With PBE0-D3(BJ)//ωB97X-D3(BJ), we obtain for the gas-phase dissociation LaOCl → LaO + Cl (remark: not checked against measurements) a bond dissociation energy at 0 K of 4.88 eV.